Task: estimate the DFT (r2SCAN) result for KAg2AuS2 (C2/c, monoclinic).
Answer: mean distance from the K site to its 18 nearest neighbours 3.850 Å

Task: estimate the PBEsol+D3 result for CCl2F2 (Fdd2, orthorhombic) (remark: doubtful).
Answer: hole mass (harmonic mean over directions) 8.961 m_e

Q: What does DFT-PBEsol give for Ti5WMn4 (P4/mmm) (at 8 GPa)?
A: The volume is 12.8 Å³ per atom.

Task: estimate the DFT (r2SCAN) result for Y2SnTe4 (P-1, triclinic) (C2/m order).
Answer: volume 35.9 Å³ per atom